Computed values

Sc2HfRu2 (P-3m1) / HSE06 / density of states within about 0.2 eV of the Fermi level 0.507 states/eV per atom / shear modulus (Hill average) 35.02 GPa / Young's modulus (Hill average) 95.93 GPa / elastic constant C11 184.6 GPa / elastic constant C12 98.38 GPa / elastic constant C13 105.9 GPa